HSE06 ΔSCF on r²SCAN+rVV10 geometries run on hydroxylated α-cristobalite SiO₂(101) (single silanols, 4.9 OH/nm²), C atom (in a molecule with no bond to the surface; bonded to 2 H, C and S; one of 2 alike) of intact adsorbed Et2S, θ = 0.61 nm⁻² (remark: its lab check passed, but had no case like this) finished: core-level C 1s binding energy (from the vacuum level of the adsorbate-free surface, calibrated to one measured line) = 290.77 eV
PBEsol ΔSCF on r²SCAN+rVV10 geometries run on hydroxylated monoclinic HfO₂(1̄11) surface (2.3 terminal OH/nm², 2.3 bridging OH/nm²), C atom (in C2H6Al; bonded to 3 H and Al) of the adsorbed product of the step O-H* + AlMe3 → O-AlMe2* + CH4, θ = 0.76 nm⁻² (remark: its lab check passed, but had no case like this; the product may have lower forms) finished: core-level C 1s binding energy (from the vacuum level of the adsorbate-free surface, calibrated to one measured line) = 288.44 eV